When Ga3AlSb4 (Pm) is calculated with DFT (PBEsol) (remark: without LO-TO splitting), the highest zone-center phonon frequency is 313 cm⁻¹.
We ran DFT (r2SCAN) on LiLa2CuO2S2 (P-4m2) (+1.6% biaxial strain in the (100) plane, other dimensions held) (remark: without LO-TO splitting) and found that its highest zone-center phonon frequency is 476 cm⁻¹.
When orthorhombic LaLiZn₂Al (Imm2, no. 44) is calculated with DFT (PBEsol) (remark: without LO-TO splitting), the highest zone-center phonon frequency is 421 cm⁻¹.
We ran PET-MAD-S 1.6 (machine-learned potential) on Fr4Na4Te3Se (I4mm) (+2% uniaxial strain along [110]) (remark: without LO-TO splitting) and found that its highest zone-center phonon frequency is 184 cm⁻¹.